Calculated properties

RPBE on r2SCAN geometries run on amorphous Ti42C17N41 with an Ti vacancy, averaged over sites (remark: not checked against measurements; a learned potential made the glass; sites were chosen for an easy hop of the host's atom) finished: barrier for a neighbouring Ti atom to hop in = 1.33 eV
PBEsol on r2SCAN geometries run on amorphous TiSi with an Ti vacancy, averaged over sites (remark: not checked against measurements; a learned potential made the glass; sites were chosen for an easy hop of the host's atom) finished: barrier for a neighbouring Ti atom to hop in = 0.89 eV
RPBE on r2SCAN geometries run on amorphous Ti47N33O20 with an Ti vacancy, averaged over sites (remark: not checked against measurements; a learned potential made the glass; sites were chosen for an easy hop of the host's atom) finished: barrier for a neighbouring Ti atom to hop in = 0.94 eV